r2SCAN meta-GGA predicts that an In atom (with a share of the trapped electrons; neighbours O at 2.08, 2.22 and 2.28 Å; nearest metal Zn at 2.75 Å; 3.24 Å from the defect) at interstitial H (charge -1; as a hydroxyl; nearest metals Zn at 2.5 Å, Zn at 2.6 Å, Ga at 2.7 Å, Zn at 2.8 Å and Ga at 3.2 Å) in non-crystalline InGaZnO₄ formed by cooling at 3 kelvin per picosecond (remark: a learned potential made the glass; metals trap two of the electrons, and in HSE06 such forms are almost never as stable as charge +1; includes a lasting rearrangement of the glass) has a gain of s electrons in the atom's sphere (relative to the same atom without the defect) of 0.18.